{"formula": "RbScO2", "sg": "P63/mmc", "case": "(11-20) surface, 8.2 Å film", "xc": "r2SCAN", "electron affinity [eV]": 0.6}
{"formula": "CaMgF4 (010)", "sg": "Cmmm", "case": "10.7 Å film", "xc": "LAK", "electron affinity [eV]": 2.4}
{"formula": "Ge2SiH", "case": "atomically thin sheet", "xc": "HSE06", "electron affinity [eV]": 3.3}
{"formula": "HfTiO4 (010)", "sg": "P21/m", "case": "5.8 Å film", "xc": "PBEsol", "electron affinity [eV]": 3.5}
{"formula": "ZnSnO3", "sg": "C2/m", "case": "(001) surface, 11.8 Å film", "xc": "HSE06@PBE", "electron affinity [eV]": 5.9}
{"formula": "orthorhombic Bi2Se3", "sg": "Pnma", "case": "atomically thin sheet, 1 layer", "xc": "rVV10", "electron affinity [eV]": 4.7}
{"formula": "BeCdZnSe3 (11-20)", "sg": "P3m1", "case": "4.0 Å film", "xc": "HSE06@PBE", "electron affinity [eV]": 3.2}
{"formula": "MgZnO2 (11-20)", "sg": "R3m", "case": "6.5 Å film", "xc": "WC", "electron affinity [eV]": 3.7}
{"formula": "CuPt-ordered In2AsSb (11-20)", "case": "6.7 Å film", "xc": "PBEsol", "electron affinity [eV]": 4.5}
{"formula": "HfZrS2Se2", "sg": "C2/m", "case": "atomically thin sheet, 1 layer", "xc": "PBE+D3(BJ)", "electron affinity [eV]": 5.3}
{"formula": "Ga3PAsSb (11-20)", "sg": "P3m1", "case": "4.1 Å film", "xc": "PBEsol", "electron affinity [eV]": 3.8}
{"formula": "In2Al3PAs4", "sg": "Imm2", "case": "(010) surface, 6.2 Å film", "xc": "PBEsol", "electron affinity [eV]": 5.0}
{"formula": "CuPt-ordered Ga2PAs (11-20)", "case": "4.0 Å film", "xc": "PBE", "electron affinity [eV]": 3.7}
{"formula": "chalcopyrite ZnGeP2 (110)", "case": "3.9 Å film", "xc": "PBE", "electron affinity [eV]": 4.4, "lab value": "ZnGeP2 (I-42d): electron affinity = 3.58 eV"}
{"formula": "C (110)", "sg": "Fd-3m", "case": "10.1 Å film, hydrogen-capped", "xc": "HSE06@PBE", "electron affinity [eV]": 0.8}
{"formula": "HgMg3S2Se2 (11-20)", "sg": "P3m1", "case": "8.3 Å film", "xc": "r2SCAN+D3(BJ)", "electron affinity [eV]": 3.8}
{"formula": "SnGeSiN4 (010)", "sg": "P21/m", "case": "4.7 Å film", "xc": "r2SCAN+D3(BJ)", "electron affinity [eV]": 5.6}
{"formula": "In2NAs (11-20)", "sg": "P3m1", "case": "7.7 Å film", "xc": "PBEsol", "electron affinity [eV]": 4.6}
{"formula": "CaCdAsBr (11-20)", "sg": "P-6m2", "case": "4.8 Å film", "xc": "PBE+D3(BJ)", "electron affinity [eV]": 2.8}
{"formula": "TiSiC2", "sg": "P63mc", "case": "(10-10) surface, 11.2 Å film", "xc": "PBE", "electron affinity [eV]": 4.3}
{"formula": "InAlO3 (010)", "sg": "Cc", "case": "12.3 Å film", "xc": "PBE+D3", "electron affinity [eV]": 4.4}
{"formula": "Ag3AuS2", "sg": "R32", "case": "(0001) surface, 11.0 Å film", "xc": "PBE+D3", "electron affinity [eV]": 4.8}
{"formula": "TaVO5", "sg": "P21/m", "case": "atomically thin sheet, 1 layer", "xc": "PBE+D3(BJ)", "electron affinity [eV]": 6.7}
{"formula": "alpha-SnO", "sg": "P4/nmm", "case": "atomically thin sheet, 3 layers", "xc": "vdW-DF-cx", "electron affinity [eV]": 3.7, "lab value": "SnO (P4/nmm): electron affinity = 3.8 eV (printed film about 4 nm thick, UPS)"}
{"formula": "Al2AsSb (11-20)", "sg": "R3m", "case": "6.3 Å film", "xc": "HSE06@PBE", "electron affinity [eV]": 4.7}
{"formula": "CdI2-type SnSe2", "case": "atomically thin sheet, 1 layer", "xc": "r2SCAN+rVV10", "electron affinity [eV]": 5.3, "lab value": "SnSe2 (P-3m1): electron affinity = 5.18 eV (n-type)"}
{"formula": "orthorhombic LaGaO3 (001)", "case": "11.0 Å film", "xc": "PBEsol", "electron affinity [eV]": 3.6}
{"formula": "HfZrO4", "sg": "I41/a", "case": "(110) surface, 5.4 Å film", "xc": "HSE06@PBE", "electron affinity [eV]": 1.7}
{"formula": "rock-salt RbBr (001)", "case": "13.6 Å film", "xc": "PBE", "electron affinity [eV]": 1.6}
{"formula": "HfZrN2Cl2", "case": "neutral Hf vacancy in a sheet, 24-atom cell", "xc": "PBEsol", "remark": "doubtful", "electron affinity [eV]": 6.4}
{"formula": "Li2PtF6 (001)", "sg": "P42/mnm", "case": "18.3 Å film", "xc": "HSE06@PBE", "electron affinity [eV]": 3.9}
{"formula": "K4NaCl5 (100)", "sg": "C2/m", "case": "6.4 Å film", "xc": "PBE+D3(BJ)", "electron affinity [eV]": 2.0}